According to GGA-PBE, hexagonal Ta2VN3(10-11) surface (P-62m) (film thickness 9.6 Å) (remark: doubtful: it includes the strain energy of another functional's geometry) has a surface energy of 2.37 J/m2.
According to GGA-PBEsol, cubic BSb (boron antimonide) (F-43m) has a lattice constant a of 5.234 Å.
According to GGA-PBEsol, the (11-20) surface of AgGaNBr (R3m) (5.0 Å film) has an electron affinity of 4.84 eV.
In experiments on CdSe (wurtzite, P63mc), the electron affinity is 4.95 eV (300 K). According to GGA-PBEsol, the (110) surface of zinc-blende CdSe (F-43m) (10.8 Å film) has an electron affinity of 4.44 eV.